First-principles data

| Formula | Symmetry | Functional | Result |
|---|---|---|---|
| LaYCo10 | Pmmm, orthorhombic | DFT-r2SCAN | maximum ρλ over the transport axes 28.7 ×10⁻¹⁶ Ω m²; degree of spin polarization of the current 58 % |
| BaLaMg2Rh | P4/mmm, tetragonal | DFT-r2SCAN | maximum ρλ over the transport axes 19.9 ×10⁻¹⁶ Ω m² |
| Hf2PtCu3 | P4mm | DFT-r2SCAN | maximum ρλ over the transport axes 65.0 ×10⁻¹⁶ Ω m²; degree of spin polarization of the current -20 % |
| La2Pt5Ga4 | Fmmm, orthorhombic | DFT-r2SCAN | maximum ρλ over the transport axes 33.1 ×10⁻¹⁶ Ω m² |